First-principles data

| Crystal | Symmetry | Functional | Result |
|---|---|---|---|
| wurtz-stannite GaCd$_2$AgS$_4$ | - | r2SCAN with spin-orbit coupling | VB-edge spin splitting Δ$_v$ from r2SCAN 0.000 meV; coefficient of the k-linear term in the valence-band-edge spin splitting calculated with r2SCAN 0.05 eV Å; proportion of Rashba-type spin texture at the VB edge calculated with r²SCAN 0.00 %; r2SCAN spin splitting at the conduction band minimum 0.000 meV; linear spin-splitting coefficient at the conduction band minimum (r2SCAN) 0.02 eV Å |
| InSb3S6 | Cmc21 | r2SCAN with spin-orbit coupling | VB-edge spin splitting Δ$_v$ from r2SCAN 3 meV; r2SCAN spin splitting at the conduction band minimum 12 meV; valley splitting energy at the top of the valence band with the r2SCAN meta-GGA 3 meV |
| orthorhombic CuYPbS$_3$ | No. 62 | r2SCAN with spin-orbit coupling | VB-edge spin splitting Δ$_v$ from r2SCAN 0.000 meV; coefficient of the k-linear term in the valence-band-edge spin splitting calculated with r2SCAN 0.00 eV Å; proportion of Rashba-type spin texture at the VB edge calculated with r²SCAN 0.00 %; r2SCAN spin splitting at the conduction band minimum 0.000 meV; linear spin-splitting coefficient at the conduction band minimum (r2SCAN) 0.00 eV Å |
| Bi12GeO20 | I23 | r2SCAN with spin-orbit coupling | VB-edge spin splitting Δ$_v$ from r2SCAN 1 meV; r2SCAN spin splitting at the conduction band minimum 179 meV; valley splitting energy at the top of the valence band with the r2SCAN meta-GGA 0.000 meV |